crystal, space group, system, theory, remark, result
monoclinic CrRu2, "C2/m, no. 12", "(001) facet, 12.0 Å thick layer", GGA-PBEsol, -, net spin moment 0.23 μB/atom
pyrochlore In2Ge2O7, -, "W on the Ge site (WGe), 1 in every 8 substituted", r²SCAN, -, substitutional energy 0.53 eV
orthorhombic Fe2CrMn, "Immm, no. 71", -, PET-OMat-S (machine-learned potential), -, polycrystalline shear modulus in the Voigt-Reuss-Hill approximation 73.50 GPa; modulus of elasticity (Hill average) 189.8 GPa; elastic tensor component C11 278.6 GPa; elastic tensor component C12 52.24 GPa; elastic tensor component C13 125.4 GPa; elastic tensor component C33 202.6 GPa
hexagonal Mn2IrN, "P-6m2, no. 187", "(11-20) facet, 6.6 Å thick layer", HSEsol, -, calculated bandgap energy 0.00 eV
alpha′-Ag3In, Pm-3m, "Li substituting for Ag, 1 in 24", HSE, doubtful, electronic density of states near the Fermi level (within about 0.4 eV) 0.281 states/eV per atom
hexagonal Cu13Zn3, "P-6m2, no. 187", "Cd on the Zn site (CdZn) (site 2 of 2), 1 in every 9 substituted", r²SCAN, -, electronic density of states near the Fermi level (within about 0.4 eV) 0.273 states/eV per atom
damiaoite (PtIn2), -, "Sn on the Pt site (SnPt), 6.25% Sn-doped", SG4, doubtful, electronic density of states near the Fermi level (within about 0.4 eV) 0.350 states/eV per atom
monoclinic Zr10NiSnSb4, "C2, no. 5", "neutral Ni antisite on the Zr site (NiZr) (6-fold site), supercell of 32 atoms", HISS, -, electronic density of states near the Fermi level (within about 0.4 eV) 0.616 states/eV per atom
CdHg2S3, I-4m2, -, GW (G0W0 from r2SCAN), -, calculated minimum direct energy gap 0.640 eV
La2AuGe, Fm-3m, "(110) surface, 10.5 Å film", optPBE-vdW, -, electronic density of states near the Fermi level (within about 0.2 eV) 0.964 states/eV per atom
tetragonal ScW, "P4/nmm, no. 129", "(001) facet, 22.5 Å thick layer", r²SCAN, -, average distance from each atom to its closest neighbor 2.781 Å; slab thickness between the outermost nuclei 19.99 Å; shortest interatomic distance d_min 2.672 Å
tetragonal HfZrAg, "P4/nmm, no. 129", -, GGA-PBEsol, -, electronic density of states near the Fermi level (within about 0.2 eV) 0.917 states/eV per atom; polycrystalline shear modulus in the Voigt-Reuss-Hill approximation 43.57 GPa; modulus of elasticity (Hill average) 115.4 GPa; elastic tensor component C11 164.5 GPa; elastic tensor component C12 64.88 GPa; elastic tensor component C13 94.70 GPa
monoclinic La2Mn2CGe2, "C2/m, no. 12", "(010) facet, 10.2 Å thick layer", HSE, -, electronic density of states near the Fermi level (within about 0.2 eV) 0.389 states/eV per atom; degree of spin polarisation around EF 12.48 %; largest on-site spin moment 3.295 μ_B
tetragonal Fe4Ni3Pt, "I4/mmm, no. 139", -, MACE-MPA-0 (machine-learned potential), -, transverse acoustic velocity vT in polycrystalline form 2.810 km s⁻¹; Debye temperature from elastic wave velocities 407.2 K
tetragonal ZrPtPd2, "P4/mmm, no. 123", "Hf on the Zr site (HfZr), 1 in every 8 substituted", HSE12s, "doubtful: the average over energy may be far from the value at the Fermi level itself, and can even change the other way", electronic density of states near the Fermi level (within about 0.4 eV) 0.354 states/eV per atom
monoclinic Ag4Ge2S4TeSe, "Cm, no. 8", -, HSE, -, volume per atom 24.6 Å^3/atom